Simulation summary

Calculations on NaBa4CuC2O10 in I-42m (at 3 GPa) with r²SCAN yield a theoretical E_g^dir of 2.107 eV. With LAK, we obtain for Ag2MgSiS4 in #82 a theoretical E_g^dir of 2.844 eV. Calculations on AlAuS2 in #166 with HSE03+SOC yield a theoretical E_g^dir of 2.649 eV. Calculations on rhombohedral BaTiO3 in R3m (+2% biaxial strain in the (10-10) plane) with HSE06 yield a theoretical E_g^dir of 4.404 eV. When unstrained BaTiO3 (tetragonal, P4mm) is measured, the smallest direct gap is 3.05 eV (single crystal, 298 K, from k^2 extrapolation, optical absorption edge). Calculations on SnAg3NaSe4 in #215 with HSE06 yield a theoretical E_g^dir of 1.265 eV. Calculations on CaLa2SiO6 in R-3 with SCAN0 yield a theoretical E_g^dir of 7.514 eV. Calculations on LiAuRb2Se2 in #12 with WC yield a theoretical E_g^dir of 1.863 eV. With r²SCAN, we obtain for B5PAsSb3 in R3m a theoretical E_g^dir of 1.147 eV. With r²SCAN, we obtain for Hf3SiO8 in P-43m (on the lattice of Hf3GeO8) a theoretical E_g^dir of 4.758 eV. Calculations on ordered In1.5Al0.5Se3 in #8 with r2SCAN+D4 yield a theoretical E_g^dir of 0.982 eV. With LDA, we obtain for Rb3TeF in #221 a theoretical E_g^dir of 1.835 eV. With PBEsol, we obtain for CdZn2BeTe4 in #111 (lattice parameters set to BeMgZn2Te4 values) a theoretical E_g^dir of 1.363 eV. With HSE06, we obtain for KSrP in R-3m a theoretical E_g^dir of 1.425 eV. Calculations on Ca3SrTe2S2 in #65 with AK13 yield a theoretical E_g^dir of 3.069 eV. Calculations on 2H-CuAlO2 in P63/mmc (+0.8% biaxial strain in the (10-10) plane) with HSEsol yield a theoretical E_g^dir of 3.866 eV, a strain energy per atom of 1.994 meV/atom and an average in-plane stress (σ_xx + σ_yy)/2 (tensile > 0) of 4.033 GPa. With HSE06, we obtain for PbC2O4 in #15 a theoretical E_g^dir of 4.331 eV.